| Crystal | Symmetry | Case | Theory | Remark | Result |
|---|---|---|---|---|---|
| an extra Pt atom in amorphous Ta39Al14N47 | - | relaxed from the largest voids, mean over sites | RPBE on r2SCAN geometries | the same calculation in r2SCAN missed its lab check; a learned potential made the glass; other atoms move most in some hops; single hops understate the barrier to diffusion | lowest single-hop migration barrier 2.10 eV |
| vitreous Y2O3 | - | reaction Y-O + H2 → Y-H + H-O of one molecule with one Y-O bond, at one 2.29 Å bond picked for a low transition state, with the attacked Y bonded to 6 O, and the leaving O to 3 Y at angles of 104° and 151° to the bond, with the molecule beside it, before it reacts | r2SCAN+rVV10 | a learned potential made the glass | distance between the attacked Y and the leaving O 2.36 Å; r(Y_attacked–H_mol) for the molecule's attacking atom 2.55 Å; r(attacking H···transferred H) 0.79 Å; interatomic distance between the departing O and the migrating H 1.74 Å |
| thermal ALD of NiSi on Ni/Si-terminated NiSi(010) (axes b < a < c) from Ni(dmap)2, then SiH4, then H2 | - | doses: 10 Pa for 2 s then 100 Pa for 10 s then 100 Pa for 10 s, with 5 s purges, dmap: 1-dimethylamino-2-propoxide | a mean-field microkinetic model on r2SCAN+rVV10//rev-vdW-DF2 (worse than guessing on published processes) | this model missed its lab check; growth from the precursor alone may be false; the precursor already loosens a ligand as it lands; the model has no sink for the precursor's carbon, so any that stays limits growth; saturation is unsure, as dense layers rebuild the surface; unlimited, CVD-like growth from an endless supply of gas, off the film's composition, with solid C favoured; the amount may depend on the film's assumed reach | net Ni loading per cycle at T = 200 °C 46 atoms/nm²; net Si loading per cycle at T = 200 °C 92 atoms/nm²; net Ni loading per cycle at T = 300 °C 50 atoms/nm²; net Si loading per cycle at T = 300 °C 100 atoms/nm²; net Ni loading per cycle at T = 400 °C 120 atoms/nm²; net Si loading per cycle at T = 400 °C 250 atoms/nm² |
| Ir | Fm-3m | ledge along [001] on the (110)-oriented surface, unreconstructed, one layer high, from the vicinal (430) surface with terraces 9.5 Å wide, mean over the Ir atoms with 11 neighbours within 3.25 Å | PBEsol | - | atomic shift from the bulk-truncated position perpendicular to the vicinal plane (positive toward the vacuum) 0.05 Å; mean bond strain with respect to the bulk crystal -0.5 %; centre of gravity of the occupied d states referenced to the Fermi energy -3.73 eV |
| alpha-Al2O3 | R-3c | Y on Al's site next to Y on Al's site, in its lowest form at each charge | r2SCAN | not checked against measurements | relaxation volume for q = -1, E_F at the VBM 29.1 Å3; trace of the relaxation volume tensor for q = -1, E_F at the CBM 21.1 Å3 |
| GaAlAs2 (P-4m2) with Si on 6.25% of the Al sites (6.8×10²⁰ cm⁻³) | - | ordered alloy, periodic array of neutral dopants, at the undoped r2SCAN lattice | r2SCAN | not checked against measurements; rough, as the carriers share unlike valleys | average linear lattice strain if the cell were allowed to relax 0.002 %; lattice strain Δc/c₀ at zero stress 0.066 %; linear strain transverse to c on releasing the cell constraint -0.031 %; lattice strain Δa/a_0 normalised by the number of dopant atoms per unit volume 0.02 Å3; computed bandgap shift caused solely by the dopants' lattice strain -0.002 eV |
| reaction of the SiGe model cluster GeH2(OH)-SiH3 with HF2⁻ and NH4⁺ in water that breaks the Ge–Si bond | - | 3 further explicit waters, etchant at 1 mol/L, its parts already together, direct path with no adduct | ωB97M-V/SMD//B3LYP-D4 | this method missed its lab check | relative electronic energy of the pre-reactive complex (separated reactants set to zero) -34.5 kJ/mol; E_rel(TS) vs. separated reactants, Ge-F forming, Ge-Si breaking, H transferred 95.8 kJ/mol; electronic energy of the product complex relative to the isolated reactants -71.6 kJ/mol |
| a-Ga-Zn-O (cation ratio Ga:Zn = 1:1) | - | metal atom (of those within 4 Å) whose 1s level changes most at an O vacancy (charge +2) | LAK on r2SCAN geometries | such values missed their lab check; a learned potential made the glass; most sites include a lasting rearrangement of the glass | mean abs(C_Q) of ⁶⁷Zn for 27 sites with Zn as that atom 33.2 MHz; minimum magnitude of the ⁶⁷Zn quadrupolar coupling constant C_Q over 27 sites where that atom is Zn 9.5 MHz; ⁶⁷Zn NMR quadrupolar coupling magnitude abs(C_Q), highest of 27 Zn sites 56.4 MHz; 1σ variation over 27 Zn sites in the unsigned ⁶⁷Zn NMR quadrupolar coupling C_Q 14.3 MHz; site-averaged ⁶⁷Zn quadrupolar coupling magnitude abs(C_Q) over 7 sites bonded to 3 O 52.5 MHz; site-averaged ⁶⁷Zn quadrupolar coupling magnitude abs(C_Q) over 20 sites bonded to 4 O 26.5 MHz |
| Ti3SiC2 | P6_3/mmc | vacancy-mediated migration of Au, on Si's site, paired with a vacancy of Si | r2SCAN | this method missed its lab check; diffusion in real samples may be far faster | activation energy for diffusion including the vacancy formation energy relative to bulk silicon 2.59 eV |
| an extra Zn atom in amorphous MoN | - | relaxed from the largest voids, mean over sites | RPBE on r2SCAN geometries | the same calculation in r2SCAN missed its lab check; a learned potential made the glass; some hops end in hardly any well; other atoms move most in some hops; single hops understate the barrier to diffusion | lowest single-hop migration barrier 0.83 eV; solution energy at the easiest hop's saddle against bulk Zn 1.97 eV |
| V-doped 2H-WSe2 (P63/mmc) with 4.17% of W sites substituted (6.7×10²⁰ cm⁻³) | - | bulk layered crystal, periodic array of neutral dopants, at the undoped r2SCAN+rVV10 lattice | r2SCAN on r2SCAN+rVV10 geometries | not checked against measurements | SOC-induced change in E_VBM − E_F (undoped host, rigid-band approximation, same hole concentration) -0.056 eV |
| gaseous HfCl4(NH3) | - | name: amminetetrachlorohafnium | binary-encounter-Bethe (BEB) theory on G0W0 levels//ωB97X-D3(BJ) | not checked against measurements | electron collisional ionisation rate coefficient in a Maxwellian plasma with kT_e = 2 eV 3.9e-16 m³/s; electron collisional ionisation rate coefficient in a Maxwellian plasma with kT_e = 3 eV 3.9e-15 m³/s; electron collisional ionisation rate coefficient in a Maxwellian plasma with kT_e = 5 eV 2.8e-14 m³/s; electron collisional ionisation rate coefficient in a Maxwellian plasma with kT_e = 10 eV 1.5e-13 m³/s |
| bare GaN(10-10) surface | - | surface N atom (bonded to H and 3 Ga; level with the adsorbate-free surface's top heavy atom) beside reacted HCOOH (split into CHO2 (on Ga) and H (on N)), coverage 1.01 per nm² | r2SCAN ΔSCF on r2SCAN+rVV10 geometries | its lab check passed, but had no case like this; other products may be lower | N 1s BE (vs. E_vac of the adsorbate-free surface, one-point calibration to experiment) 403.14 eV; N 1s CLS relative to the substrate component 1.35 eV; N 1s core-level shift excluding final-state screening, relative to the same line of the substrate 0.75 eV; core-hole screening contribution to the N 1s BE shift relative to the substrate signal 0.60 eV |
| aqueous conversion of [Co(C2H7O7P2)(H2O)4]²⁺ (octahedral, singlet, ligand bound by 2 phosphoryl O, protonated at alcohol O and phosphoryl O ×3) to [Co(C2H7O7P2)(H2O)5]²⁺ (octahedral, singlet, ligand bound by 1 phosphoryl O, protonated at alcohol O and phosphoryl O ×3) | - | balanced by liquid water; ligand, in any protonation state: 1-hydroxyethane-1,1-diphosphonate | PBE0-D3(BJ)/SMD//B3LYP-D4 with no outer waters | not checked against measurements | standard ΔG at 25 °C 8.9 kJ/mol |
| beta-phase Ga2O3(010), fluorinated and restructured, with terminal and bridging F, 2 F having replaced each of 2.2 O per nm² | - | 1.37 nm² cell | r2SCAN+rVV10 | a rebuilt layer, which a real surface needn't reach | valence band maximum of the slab's upper half relative to vacuum -8.77 eV |
| (111) SrF2 | - | reaction Sr* + 2 F* + 2 HCOOH(g) → Sr vacancy + Sr(HCOO)2(g) + 2 HF(g) at a top Sr atom (originally bonded to 7 F), 1.29 nm² cell | RPBE//r2SCAN+rVV10 | r2SCAN+rVV10 missed its lab check on which materials etch | overall reaction energy per removed atom 4.53 eV |
| Bi3SbTe6 | R-3m | interstitial N atom (N_i), an ordered alloy, in the growth that favours it most, with chemical potentials relative to the elements of -1.03 eV for N | r2SCAN+rVV10 with HSE06 band edges | a lower state may be missing; not checked against measurements | E_f(q = +1, E_F = E_VBM) 3.93 eV; E_f(q = -1, E_F = E_VBM) 3.74 eV; E_f(q = -3, E_F = E_VBM) 5.48 eV; midgap formation energy 3.39 eV |
| Sc(cyclo[CCHCHCHCH])(Me-amd)Cp adsorbed on Sc/Si-terminated ScSi(010) (axes c < a < b) | - | Me-amd: N,N'-dimethylacetamidinate | optB88-vdW//rev-vdW-DF2 | the same calculation in rev-vdW-DF2 missed its lab check; an adsorbate's ring lies on the surface, and has nearly left its metal | reaction energy to form it from solid scandium and gaseous CH4, NH3 and H2 9.47 eV |
| 4H-SiC | - | Cl atom occupying a C lattice site neighboring an As atom occupying a Si lattice site (Cl_C–As_Si), on the hexagonal site of Si and the quasi-cubic site of C, net spin 0 μB at charge +2 and 1 μB at charge +1, in a metastable form at charge +1 | HISS | such values missed their lab check | Franck–Condon energy E_FC in final charge state +2, from the ground-state geometry of initial charge state +1 0.82 eV; S_HR in charge state +2, from the geometry of charge state +1 15; ħω_eff, charge state q = +2, along the +2/+1 configuration coordinate 50 meV; Franck–Condon energy E_FC in final charge state +1, from the ground-state geometry of initial charge state +2 0.49 eV; S_HR in charge state +1, from the geometry of charge state +2 9.7; ħω_eff, charge state q = +1, along the +2/+1 configuration coordinate 45 meV |
| vapor-phase conversion of TiBr4 to Ti(CH3C(O)O)Br3 by protonolysis with CH3C(O)OH (byproduct HBr) | - | - | PBE0-D3(BJ)//ωB97X-D3(BJ) | the same calculation in ωB97M-V missed its lab check on transition metals' reaction enthalpies | heat of reaction ΔH at 298 K 13.2 kJ/mol |
| HfC | Fm-3m | Ta dissolved, rich limits set by the pure elements or spontaneous vacancies, ignoring other compounds | PBEsol on r2SCAN geometries | not checked against measurements | activation energy for interstitial diffusion at equilibrium under Hf-rich conditions, referenced to the most stable site 12.05 eV; activation energy for interstitial diffusion at equilibrium under C-rich conditions, referenced to the most stable site 13.27 eV |
| gaseous As(NEtMe)2(OH)⁺ | - | doublet, cation of: bis(ethylmethylamino)(hydroxy)arsine | ωB97X-D3(BJ) | - | highest Hirshfeld spin population on one ethylmethylamido ligand 0.93; spin population (Hirshfeld) of the hydroxido ligand 0.00 |
| fluorinated (001)-oriented m-HfO2 slab with 7.6 bridge-bonded F atoms per nm² | - | Mo atom (in F5Mo; bonded to 5 F, and to O of the surface) of reacted MoF6 (split into F5Mo (on Hf and O) and F (on Hf)), coverage 0.95 per nm² | r2SCAN on r2SCAN+rVV10 geometries | one of several forms of this termination; the surface is metastable, as it has a lower form; other products may be lower | Mo Bader charge (ground state) 3.12 e |
| the second transition state in the aqueous cleavage of the Si-C bond of SiF3-CH2Si(OH)3 (a cluster model of SiC or SiCO) by water | - | 3 further explicit waters, in pure water, associative path; at this point: Si-C breaks and 2 H transfers | B3LYP-D4/C-PCM | - | silicon–carbon separation along the bond to the leaving group 1.962 Å; magnitude of the imaginary frequency ν‡ 188 1/cm |